HSE06+D3 run on POCl3 (Pmn21, No. 31) finished: electron band mass = 1.20 m_0
AK13 run on KBaP (F-43m) finished: electron band mass = 1.41 m_0